{"compound": "Hf₆MnVN₂", "space_group": "Amm2, #38", "method": "BEEF-vdW", "remark": "doubtful: it includes the strain energy of another functional's geometry", "Hf₃MnN–Hf₃VN mixing energy (Cmcm endmembers as reference) [meV per atom]": 19.76}